Formula; Space group; Case; Functional; Computed E_g^dir [eV]
ZrSnS3Se; P3m1; +1.5% biaxial strain in the (0001) plane, other dimensions held; HSE06@PBE; 1.987
Cs2AlGaS4; C2; (001) biaxial strain, ε = +1.2%; r2SCAN; 3.758
Ta2NbAsO10; Amm2; -; PBEsol; 2.974
YScAl2O6; P-3m1; +2.4% biaxial strain in (10-10), no Poisson relaxation; HSE06; 5.630